Computed values

crystal; case; method; net spin moment of the cell [μB]; largest spin moment on one atom [μB]
KCl; O on the Cl site (O_Cl), 1/16 substitution; DFT (LDA); 1; 0.976